MnCoB4 [Pmm2] | DFT (PBE) (remark: doubtful: it includes the strain energy of another functional's geometry) | heat of formation -0.26 eV per atom
InGaO$_{3}$ [#8], point defect V$_{In}^{×}$ (4-fold site), supercell size: 30 atoms | r2SCAN+rVV10 | total spin moment m$_{s}$ of the cell 3 μ_B | maximum atom-resolved spin moment 0.808 μ_B
Si2GeSn [R3m], (11-20) surface, 6.1 Å film, hydrogen-capped | DFT (PBEsol) | calculated smallest valence-to-conduction band gap at the same k-point 1.337 eV
SnO$_{2}$ [#137], (1 0 0) facet, 10.8 Å thick layer | r2SCAN meta-GGA | electron affinity 6.21 eV [lab value: SnO2 (P42/mnm): electron affinity = 4.5 eV]
Li$_{2}$ZnSi$_{3}$ [#8], point defect In$_{Si}$ (next to 3 Li and 4 Si), 1 of 12 replaced | DFT (PBE) | ΔE$_{sub}$ -0.01 eV
Sn$_{3}$PbSe$_{4}$ [#221], point defect Ge$_{Pb}$, 1 of 4 replaced | DFT-LDA | calculated occupied-unoccupied gap 0.000 eV
Sc4In3N7 [C2/m], Pb substituting for In (site 1 of 2), 8.33% Pb | DFT (PBE) (remark: doubtful) | total spin moment m$_{s}$ of the cell 0.443 μ_B | maximum atom-resolved spin moment 0.064 μ_B
In4SbAs3 [P-43m] | optB88-vdW | B$_{0}$ 46 GPa
ordered In$_{0.8}$Al$_{0.2}$P$_{0.8}$Sb$_{0.2}$ [#82], (1 0 0) facet, 18.7 Å thick layer | MACE-MPA-0 (machine-learned potential) | surface energy per unit area 0.72 J/m^2
FeIrMn2 [Fm-3m], neutral Ir-on-Mn antisite, 32-atom cell, from the pure elements | DFT (PBE) | formation energy E$_{f}$ 0.66 eV
TiTaAlC [#164] | DFT (PBE) | heat of formation -0.67 eV per atom
PdNiGe$_{2}$ [#25] | DFT (PBE) | volume 14.9 Å³/atom
ordered BiSbSe$_{0.25}$S$_{1.25}$Te$_{1.5}$ [#6] | PET-OMAD-S+D3(BJ) (machine-learned potential) | heat of formation -0.31 eV per atom
MgIn2TiN4 [P-6m2], (11-20) surface, 5.3 Å film | DFT (PBE) | electron affinity 4.22 eV
PbHgTe$_{2}$ [#156], ultrathin sheet, 1 layer thick | HSE06@PBE | calculated smallest valence-to-conduction band gap at the same k-point 1.179 eV
ordered Al$_{0.5}$Ga$_{0.5}$As [#8], (0 1 0) facet, 4.0 Å thick layer | PBE+D3(BJ) (remark: doubtful: it includes the strain energy of another functional's geometry) | surface energy per unit area 0.74 J/m^2
Ru$_{2}$PtNi [#8] | DFT (PBE) | density of electronic states g(E) within roughly 0.2 eV on either side of the Fermi level 1.139 states/eV per atom | ⟨v$_{F}$⟩ 3.479 10⁵ m/s
β-Si$_{3}$N$_{4}$, point defect C$_{N}$ (site 1 of 2), doped with 6.25% carbon | DFT (PBE) | calculated widest gap in the density of states around E$_{F}$ 2.529 eV | calculated occupied-unoccupied gap 0.405 eV [lab value: undoped Si3N4 (amorphous): band gap = 5.0 eV (approximate value)]
Pd | revTPSS | calculated band gap 0.00 eV [lab value: band gap = 0 eV (a metal, no gap)]
delta-NbH$_{2}$, point defect C$_{H}$, 1 of 16 replaced | LAK | density of electronic states g(E) within roughly 0.4 eV on either side of the Fermi level 0.401 states/eV per atom
SiC [R-3m], (11-20) surface, 6.1 Å film | MEAM (force field) | surface energy per unit area 3.39 J/m^2 [lab value: SiC (hexagonal, P63mc): mean surface energy = 3 J/m²]
rock-salt BaTe [#225], (1 1 0) facet, 4.9 Å thick layer | DFT (PBEsol) | electron affinity 2.15 eV [lab value: BaTe (cubic, Fm-3m): electron affinity = 1.43 eV (298 K)]
Ti3CN2 [P-3m1] | revPBE | density of electronic states g(E) within roughly 0.2 eV on either side of the Fermi level 0.376 states/eV per atom
A15 Nb3Sn [Pm-3n], neutral Sn-on-Nb antisite, 32-atom cell | DFT (PBEsol) | density of electronic states g(E) within roughly 0.4 eV on either side of the Fermi level 0.918 states/eV per atom
RbAgO [#139], point defect Pb$_{Ag}$, 1 of 12 replaced | r2SCAN meta-GGA (remark: doubtful: it includes the strain energy of another functional's geometry) | ΔE$_{sub}$ 0.39 eV
wurtzite AlN [P63mc], (10-10) surface, 8.1 Å film | HSE06@PBE | VBM depth below vacuum 6.56 eV [lab value: AlN (P63mc): ionisation energy = 9.5 eV (air-exposed epitaxial film, unchanged after sputter and anneal, synchrotron ARUPS)]
ordered Ga$_{0.5}$Al$_{0.5}$N [#156], (11$\bar{2}$0) facet, 7.9 Å thick layer | SevenNet-l3i5 (machine-learned potential) | surface energy per unit area 1.92 J/m^2
Ni$_{5}$Pt$_{3}$GeSi$_{7}$ [#6] | PET-OMat-S (machine-learned potential) | volume 13.6 Å³/atom
MnNiP [P-62m], S substituting for P (next to 6 Mn and 3 Ni), 1 in 9 | r2SCAN meta-GGA | density of electronic states g(E) within roughly 0.4 eV on either side of the Fermi level 0.469 states/eV per atom | spin polarization near the Fermi level -0.79 % | total spin moment m$_{s}$ of the cell 33.35 μ_B | maximum atom-resolved spin moment 3.576 μ_B
theta-Al2O3 [C2/m], N substituting for O (site 2 of 3), 16.7% N | DFT-LDA | calculated widest gap in the density of states around E$_{F}$ 2.786 eV | calculated occupied-unoccupied gap 0.289 eV [lab value: undoped Al2O3 (θ, C2/m): band gap = 7.4 eV]
ordered TiS$_{0.5}$Se$_{1.5}$ [#156], point defect W$_{Ti}$ (next to 6 Se), 1 of 8 replaced | PBE+D3(BJ) | ΔE$_{sub}$ 1.84 eV
NbWTe3S, 2D slab | DFT (PBE) (remark: doubtful: it includes the strain energy of another functional's geometry) | heat of formation -0.38 eV per atom